Task: estimate the r2SCAN+rVV10 result for Mo(C6H6)2 adsorbed on a full inhibitor layer of acetylacetone (enol) (bound by Hacac → C5H7O2* + ½ H2; 2.7 per nm²) on bare tungsten(110) (1.48 nm² supercell).
Answer: minimum interatomic distance between C of the adsorbed molecule and H of the inhibitor layer 2.58 Å, height of the precursor Mo atom above the topmost heavy atom of the undisturbed layer 3.4 Å and Bader net charge of the adsorbate 0.13 e

Task: estimate the r2SCAN+rVV10 result for bis(ethylcyclopentadienyl)ruthenium adsorbed on a full inhibitor layer of methoxytrimethylsilane (bound by SiMe3(OMe) → SiC4H11O* + ½ H2; 2.5 per nm²) on bare ruthenium(0001) (1.57 nm² supercell).
Answer: minimum interatomic distance between C of the adsorbed molecule and H of the inhibitor layer 2.66 Å, height of the precursor Ru atom above the topmost heavy atom of the undisturbed layer 2.7 Å and Bader net charge of the adsorbate 0.01 e

Q: What does r2SCAN+rVV10 give for tricarbonyl(2,3-dimethylbutadiene)ruthenium adsorbed on a full inhibitor layer of pyridine (bound by pyridine → C5H4N* + ½ H2; 4.7 per nm²) on bare Cu(111) (1.48 nm² cell)?
A: The minimum interatomic distance between C of the adsorbed molecule and H of the inhibitor layer is 2.68 Å, the height of the precursor Ru atom above the topmost heavy atom of the undisturbed layer is 3.8 Å and the Bader net charge of the adsorbate is -0.01 e.